{"compound": "P63/mmc LaSeF(10-12) on R-3m Sb2Te3(0001), fit 2", "method": "r2SCAN+rVV10", "ideal work of separation (W_sep) [J m⁻²]": 0.419, "minimum distance across the interface d_min [angstrom]": 3.27, "interface dipole Δ [eV]": -0.167}
{"compound": "monoclinic SrBi2O4(100) with a face-centered cubic Al(111) overlayer", "method": "r2SCAN+rVV10", "remark": "this method failed a lab check: work of separation", "ideal work of separation (W_sep) [J m⁻²]": 0.497}
{"compound": "ML WSSe (S side down) on a ZrC(100) electrode", "method": "r2SCAN+rVV10", "unrelaxed interfacial cleavage energy [J m⁻²]": 0.557, "vertical distance between the monolayer and the surface [angstrom]": 3.04, "contact work function [eV]": 4.02, "vacuum-level shift ΔE_vac upon sheet adsorption [eV]": -0.487}
{"compound": "tetragonal AgAlSe2(103) with a hexagonal Ta2AlC(0001) overlayer", "method": "r2SCAN+rVV10", "remark": "this method failed a lab check: work of separation", "ideal work of separation (W_sep) [J m⁻²]": 2.65}